Calculated properties

adsorbed Ru monomer on Cu(111) stretched biaxially by 1.5% by PBEsol (remark: not checked against measurements) -> E_d (hopping, easiest direction) 0.018 eV
the second intermediate in the aqueous cleavage of the Si-F bond of SiF3-F by H3PO4, 3 further explicit waters, etchant at 1 mol/L, associative path; at this point: adduct by B3LYP-D4/C-PCM -> interatomic distance r(Si-F) for the bond to the departing group 1.713 Å
Mo2CoB2 (Immm), (100) top surface, current in that plane and perpendicular to [010], single crystal with fully diffuse surfaces by r²SCAN + a Boltzmann size-effect model (remark: not checked against measurements; its bulk resistivity comes from a calculation that missed its lab check) -> ρ(295 K) of a square wire, w = h = 5 nm 57.5 μΩ-cm, ρ(295 K) of a square wire, w = h = 10 nm 41.4 μΩ-cm, ρ(295 K) of a square wire, w = h = 20 nm 33.8 μΩ-cm
reaction RuCp2(g) + 15 H2(g) → Ru(s) + 10 CH4(g) by ωB97M(2) with measured sublimation enthalpies (remark: the same calculation in ωB97M-V missed its lab check) -> reaction enthalpy at 298 K -10.16 eV
cubic rocksalt (B1) GaN with zinc and zirconium substituting 16.7% and 16.7% of the cations, respectively, stress-free, one quasi-random Ga32Zn8Zr8N48 cell by r²SCAN+rVV10 (remark: this method missed its lab check) -> energy difference from the wurtzite phase, E − E_wurtzite 523.9 meV per formula unit
otherwise H-terminated Si(001)-2×1, band of the antisymmetric deformation of SiH3 bonded to Si (2 modes per cell) at the reacting site after the step Si2H6(g) → Si2H5* + H* (at the two atoms of one dimer (bare Si and bare Si)), 2.4 nm² cell by r²SCAN+rVV10 (remark: the product may have lower forms) -> lowest harmonic frequency in the band 934 cm^-1, highest harmonic normal-mode frequency within the band 942 cm^-1, harmonic vibrational wavenumber for light polarised along the surface normal 940 cm^-1, harmonic IR band position for light polarized parallel to the surface 934 cm^-1
gaseous O2CH, name: the neutral radical of the formato ligand by ωB97X-D3(BJ) -> shortest carbon–oxygen bond length 1.193 Å, largest carbon–oxygen bond length 1.280 Å, distance between C and H 1.143 Å
one zinc atom on an unsupported 1T-PtS2 monolayer with two sulfur vacancies, one on each side, at the closest possible distance by RPBE on r²SCAN+rVV10 geometries (remark: not checked against measurements; the empty opening is metastable; a trap on the path costs more to leave) -> through-plane migration barrier across the sheet from the landing site 1.07 eV
cleavage of the Si–O bond by aqueous OH⁻ in the Si(OH)2F-OSi(OH)3 cluster model of SiO2, 3 further explicit waters, etchant at 1 mol/L, associative path by r²SCAN-D4/SMD//B3LYP-D4 (remark: this method missed its lab check; the change with temperature is unreliable) -> decadic logarithm of the Eyring–Polanyi rate per bond in s⁻¹ at 80 °C with etchant at 1 mol dm⁻³ 6.6
a 6-atom Cu cluster on bare WC(0001), ending in W, unreacted with the surface by RPBE (remark: the same calculation in r2SCAN+rVV10 missed its lab check; a larger cell may hold a lower, longer shape) -> energy of the heaped or upright form less the flat-lying form 0.57 eV
V_O defect in amorphous In-Ga-Zn oxide, In/Ga/Zn = 1/1/4, 156-atom sample no. 2, Fermi level at the conduction band minimum, against ½O2 by DD-PBE0 (remark: a learned potential made the glass; not checked against measurements) -> E_form (q = 0, most stable site) 2.76 eV
Ge-doped polar orthorhombic Hf0.5Zr0.5O2 (Pca2₁) with Ge on 6.25% of cation sites, (111) film at -1% biaxial strain, one quasi-random Hf15Zr15Ge2O64 cell, lowest unconstrained path found for polarization reversal in 32 formula units by HSE06 on r²SCAN+rVV10 geometries (remark: not checked against measurements) -> ferroelectric switching energy barrier 7.2 meV per formula unit
amorphous In-Ga-Zn oxide (In:Ga:Zn = 3:1:2), In atom (bonded to 6 O; 3.82 Å from the defect) at interstitial H (charge -1; as H on metal; nearest metals Ga at 1.8 Å, In at 1.8 Å, Zn at 2.9 Å, In at 3.0 Å and In at 3.3 Å) by HSE06 on r²SCAN geometries (remark: such values missed their lab check, which had only other elements; a learned potential made the glass; usually not the lowest form at this charge) -> quadrupole coupling constant C_Q of ¹¹⁵In 191 MHz
amorphous Ta2O5 with 4.7 OH per nm², reaction HfCp2Cl2 → HfC10H10Cl* + Cl* (HfCp2Cl2 = dichlorobis(cyclopentadienyl)hafnium), 1.27 nm² cell by optB88-vdW//r²SCAN+rVV10 (remark: not checked against measurements; one patch of a glass that a learned potential made; other bonds change too; the slab has a lower form) -> reaction energy before product desorption, relative to the separated reactants -1.75 eV
SiN(CH3)2* + H* → HN(CH3)2* + Si* step on the Si-terminated (110) facet of Mo3Si by optB88-vdW//rev-vdW-DF2 (remark: the same calculation in rev-vdW-DF2 missed its lab check) -> reaction barrier referenced to the separately adsorbed reactants 1.15 eV
gas-phase silylation Pt(MeCp)(CH3)3 + SiH4 → Pt(SiH3)(CH3)3 + MeCpH, MeCpH: 1-methylcyclopentadiene by transition-state theory with Eckart tunneling on r²SCAN-D4//ωB97X-D3(BJ) (remark: not checked against measurements) -> common logarithm of the high-pressure limiting rate coefficient in cm³ molecule⁻¹ s⁻¹ at 100 °C -30.4, common logarithm of the high-pressure limiting rate coefficient in cm³ molecule⁻¹ s⁻¹ at 200 °C -26.9, common logarithm of the high-pressure limiting rate coefficient in cm³ molecule⁻¹ s⁻¹ at 300 °C -24.6, common logarithm of the high-pressure limiting rate coefficient in cm³ molecule⁻¹ s⁻¹ at 400 °C -23.0
CH2NH2* → CH2* + NH2* on Rh(111) by harmonic transition-state theory on rev-vdW-DF2 (remark: this method missed its lab check on barriers) -> log10 of the forward rate constant in s⁻¹ at 200 °C -1.1, log10 of the forward rate constant in s⁻¹ at 300 °C 1.5, log10 of the forward rate constant in s⁻¹ at 400 °C 3.3, log10 of the reverse rate constant in s⁻¹ at 300 °C, per site at unit coverages 0.7
clean RuAl(110), surface Ru atom (bonded to 6 Al and 4 Ru, and to 2 Cl of the adsorbate; 0.2 Å above the adsorbate-free surface's top heavy atom) beside reacted MoCl5 (split into Cl4Mo (on Al and Ru) and Cl (on Al and Ru)), coverage 1.00 per nm² by r²SCAN ΔSCF on r²SCAN+rVV10 geometries (remark: its lab check passed, but had no case like this; other products may be lower) -> binding energy offset of the ruthenium 3d5/2 photoemission peak from the substrate's own peak 0.12 eV, initial-state contribution to the Ru 3d5/2 core-level shift relative to the substrate peak 0.33 eV, core-hole screening contribution to the Ru 3d5/2 BE shift relative to the substrate signal -0.21 eV
MoPt2 intermetallic (Immm), (101) top surface, current along [010], single crystal with fully diffuse surfaces by PBEsol + a Boltzmann size-effect model (remark: not checked against measurements; its bulk resistivity comes from a calculation that missed its lab check; the lattice has imaginary phonons at 295 K in one or more functionals) -> ρ_film (5 nm, 295 K) 31.8 μΩ-cm, ρ_film (10 nm, 295 K) 24.6 μΩ-cm, ρ_film (20 nm, 295 K) 20.9 μΩ-cm
amorphous SiO2 with 4.1 OH per 100 Å² of surface, reaction O-H* + HBpin → O-B(pin)* + H2 (HBpin = pinacolborane), 1.45 nm² cell by ωB97M-V//r²SCAN+rVV10 (remark: not checked against measurements; one patch of a glass that a learned potential made; the slab has a lower form) -> reaction energy before product desorption, relative to the separated reactants -0.99 eV, reaction energy including product desorption, relative to the separated reactants -0.91 eV, product desorption energy 0.08 eV
gaseous Ti(SH)3, name: tris(sulfanyl)titanium by B2GP-PLYP-D3(BJ)//ωB97X-D3(BJ) (remark: not checked against measurements) -> ionisation energy (vertical) 7.75 eV, adiabatic ionization potential 7.43 eV, EA_v 1.26 eV, AEA 1.73 eV, vertical detachment energy of the anion 2.06 eV
elementary step SiClN(CH3)2* → N(CH3)2* + SiCl* over the Si termination of hexagonal MoSi2(10-11) by rev-vdW-DF2 (remark: the surface itself rearranges) -> N-Si bond length in the transition state (breaking bond) 2.76 Å, magnitude of the imaginary frequency at the transition state in the rigid-slab approximation 6 cm^-1, q_ads(TS), net Bader charge -0.72 e, ZPE(TS) − ZPE(reactant state) -0.03 eV
gas-phase dissociative electron attachment e⁻ + GaEt2Cl → GaEt2 + Cl⁻ by PBE0-D3(BJ)//ωB97X-D3(BJ) (remark: not checked against measurements) -> thermochemical threshold at 0 K 1.14 eV
HF-mediated Ge–Si bond scission in the SiGe model cluster GeH2(OH)-SiH3 in water, 3 further explicit waters, etchant at 1 mol/L, an alternative to the lowest path found, associative path by ωB97M-V/C-PCM//B3LYP-D4 (remark: this method missed its lab check; ωB97M-V's barriers for Ge and SiGe are far above those from measured etch rates) -> Gibbs free energy barrier at 25 °C (largest rise from the reactants or any preceding minimum) 169.2 kJ/mol